Calculated properties

formula; symmetry; functional; free-carrier plasma frequency [eV]; rms Fermi velocity ⟨v_F²⟩^(1/2) [×10⁵ m/s]; ρ_0 × λ [×10⁻¹⁶ Ω m²]; lowest free-carrier plasma energy [eV]; max. plasma freq. [eV]; ρλ along the most favorable axis [×10⁻¹⁶ Ω m²]
La-Au-Ga compound LaAuGa₄; P2₁/m; r2SCAN; 4.47; 6.58; 17.9; 4.15; 4.65; 16.7